Computed values

orthorhombic ZrHf₅C₃N₃ [Amm2, #38]; HSE; DOS within ~0.4 eV of EF 0.181 states/eV per atom
monoclinic Ag₇Pd₂Ca₃ [C2/m, #12], neutral Pd vacancy (V_Pd), cell size N_atoms = 36; BEEF-vdW; DOS within ~0.4 eV of EF 0.416 states/eV per atom
tetragonal CoTa₂ [I4/mcm, #140], Pb on the Ta site (Pb_Ta), 6.25% Pb-doped; vdW-DF3-opt2; DOS within ~0.4 eV of EF 0.951 states/eV per atom
cubic Ag₃AsO₄ [P4̄3n, #218]; HSE; DOS within ~0.4 eV of EF 0.004 states/eV per atom
monoclinic Ti₈C₃N₂ [C2/m, #12], Nb on the Ti site (Nb_Ti) (next to 3 C and 1 N), 1 of 16 replaced; HISS; DOS within ~0.4 eV of EF 0.353 states/eV per atom
orthorhombic Zr₂HfO [Pnna, #52], neutral Zr self-interstitial (Zrᵢ), cell size N_atoms = 32; r²SCAN; DOS within ~0.4 eV of EF 0.557 states/eV per atom
tetragonal GaPdRhTi [I4̄m2, #119]; rMS-RPBEl; DOS within ~0.4 eV of EF 0.466 states/eV per atom
BaSbAs [P3m1], Al substituting for As, 1 in 9; GGA-PBEsol (remark: doubtful: the cells may differ in a second way, such as a distortion that only some of them made, so their differences needn't come from the stated change); DOS within ~0.4 eV of EF 0.422 states/eV per atom